Computed values

crystal & space group & case & theory & direction-averaged hole mass m$_h$ (harmonic mean) [m_e] \\
\hline
Na$_2$CuW$_2$O$_8$ & P$\bar{1}$, #2 & - & DFT (PBE) & 1.506 \\
Sb$_4$SSe$_3$Te$_2$ & Cm, #8 & 2D sheet, 1 ML & rev-vdW-DF2 & 0.504 \\